Calculated properties

Compound, Case, Method, ⟨d(C–B)⟩ over 3 B neighbors of the defect C [Å]
cubic BN, "defect pair of a substitutional carbon impurity at the nitrogen site and a substitutional magnesium impurity at the boron site, trigonal C_3v center, charge q = 0", HSE06 at r²SCAN's lattice, 1.553